Q: What does r²SCAN+rVV10 give for amorphous Al50Si50 oxynitride with 38% N (remark: a learned potential made the glass)?
A: The ion-clamped dielectric constant is 3.15 and the relative permittivity εr (static) is 7.51.

Q: What does r²SCAN+rVV10 give for amorphous Si–Mg–O–N (29.6 at.% Si, 7 at.% Mg, 57.7 at.% O and 5.7 at.% N) (remark: a learned potential made the glass)?
A: The ion-clamped dielectric constant is 2.50 and the relative permittivity εr (static) is 5.74.

Q: What does r²SCAN+rVV10 give for amorphous Al25.6Y14.4O60 (remark: a learned potential made the glass)?
A: The ion-clamped dielectric constant is 3.20 and the relative permittivity εr (static) is 12.5.

Q: What does r²SCAN+rVV10 give for amorphous Si24.6B5.3Y5.3O64.9 (remark: a learned potential made the glass)?
A: The ion-clamped dielectric constant is 2.42 and the relative permittivity εr (static) is 5.61.

Task: estimate the r²SCAN+rVV10 result for amorphous Sn62Ga26W12 oxide (remark: a learned potential made the glass).
Answer: ion-clamped dielectric constant 4.03 and relative permittivity εr (static) 13.6

Q: What does r²SCAN+rVV10 give for amorphous Si71La18B11 oxynitride with 27% N (remark: a learned potential made the glass)?
A: The ion-clamped dielectric constant is 3.01 and the relative permittivity εr (static) is 8.80.

Task: estimate the r²SCAN+rVV10 result for amorphous La19.8Hf16.8O63.4 (remark: a learned potential made the glass).
Answer: ion-clamped dielectric constant 4.22 and relative permittivity εr (static) 23.5

Q: What does r²SCAN+rVV10 give for amorphous Ta24Ga6.4O69.6 (remark: a learned potential made the glass)?
A: The ion-clamped dielectric constant is 4.05 and the relative permittivity εr (static) is 18.2.

Q: What does r²SCAN+rVV10 give for amorphous GeAsSe (atomic ratio Ge:As:Se = 33:12:55) (remark: a learned potential made the glass)?
A: The ion-clamped dielectric constant is 8.31 and the relative permittivity εr (static) is 13.3.

Q: What does r²SCAN+rVV10 give for amorphous Ta21.1La10.4O68.5 (remark: a learned potential made the glass)?
A: The ion-clamped dielectric constant is 4.14 and the relative permittivity εr (static) is 19.9.

Q: What does r²SCAN+rVV10 give for amorphous Ba20.2Zn14.3Si10.3O55.2 (remark: a learned potential made the glass)?
A: The ion-clamped dielectric constant is 3.28 and the relative permittivity εr (static) is 13.7.

Q: What does r²SCAN+rVV10 give for amorphous Hf25.8Ta6.5O67.7 (remark: a learned potential made the glass)?
A: The ion-clamped dielectric constant is 4.37 and the relative permittivity εr (static) is 19.7.

Q: What does r²SCAN+rVV10 give for amorphous Sn19.1Ga8.7Si7O65.2 (remark: a learned potential made the glass)?
A: The ion-clamped dielectric constant is 3.70 and the relative permittivity εr (static) is 11.9.

Task: estimate the r²SCAN+rVV10 result for amorphous Hf21.4Mg15.5La1.9O61.2 (remark: a learned potential made the glass).
Answer: ion-clamped dielectric constant 3.87 and relative permittivity εr (static) 18.4

Task: estimate the r²SCAN+rVV10 result for amorphous Si58Al33B9 oxide (remark: a learned potential made the glass).
Answer: ion-clamped dielectric constant 2.31 and relative permittivity εr (static) 4.88

Q: What does r²SCAN+rVV10 give for amorphous GeTeSe (atomic ratio Ge:Te:Se = 32:40:28) (remark: a learned potential made the glass)?
A: The ion-clamped dielectric constant is 11.4 and the relative permittivity εr (static) is 18.7.

Task: estimate the r²SCAN+rVV10 result for amorphous Al54Hf46 oxynitride with 31% N (remark: a learned potential made the glass).
Answer: ion-clamped dielectric constant 4.32 and relative permittivity εr (static) 15.1

Q: What does r²SCAN+rVV10 give for amorphous Al37.6Zr2O60.4 (remark: a learned potential made the glass)?
A: The ion-clamped dielectric constant is 2.93 and the relative permittivity εr (static) is 9.55.

Task: estimate the r²SCAN+rVV10 result for amorphous Zn56Sn34W10 oxide (remark: a learned potential made the glass).
Answer: ion-clamped dielectric constant 4.24 and relative permittivity εr (static) 15.8

Task: estimate the r²SCAN+rVV10 result for amorphous La21.4Hf15.5O63.1 (remark: a learned potential made the glass).
Answer: ion-clamped dielectric constant 4.25 and relative permittivity εr (static) 24.0

Q: What does r²SCAN+rVV10 give for amorphous Zn19.3In13Zr9.6O58.1 (remark: a learned potential made the glass)?
A: The ion-clamped dielectric constant is 4.43 and the relative permittivity εr (static) is 18.2.

Q: What does r²SCAN+rVV10 give for amorphous Si23.7Ti7.1Al3O66.2 (remark: a learned potential made the glass)?
A: The ion-clamped dielectric constant is 2.55 and the relative permittivity εr (static) is 5.44.

Q: What does r²SCAN+rVV10 give for amorphous Hf25.7Ti4Si3.7O66.7 (remark: a learned potential made the glass)?
A: The ion-clamped dielectric constant is 4.28 and the relative permittivity εr (static) is 19.2.

Task: estimate the r²SCAN+rVV10 result for amorphous Zr20.3Hf13O66.7 (remark: a learned potential made the glass).
Answer: ion-clamped dielectric constant 4.65 and relative permittivity εr (static) 22.7